Computed values

We ran HSE on one incorporated water molecule, molecular or as an OH pair, in amorphous Ga-Zn-O with atomic ratio Ga:Zn = 5:1 (averaged over sites bordering voids) (remark: a learned potential made the glass; not checked against measurements, and a related check on crystals missed) and found that its energy of two hydroxyls relative to the intact molecule is -0.01 eV.
When one added water molecule (whole or as two hydroxyls) in amorphous In-Ga oxide (In:Ga = 2:1) (at a site beside a void where it rests at charge 0 as two hydroxyls, with O bonded to Ga at 2.05 Å, In at 2.15 Å, In at 2.35 Å, and O bonded to Ga at 2.10 Å, In at 2.13 Å, In at 2.23 Å) is calculated with HSE (remark: a learned potential made the glass; not checked against measurements, and a related check on crystals missed; one site in one model), the energy of two hydroxyls relative to the intact molecule is -0.96 eV.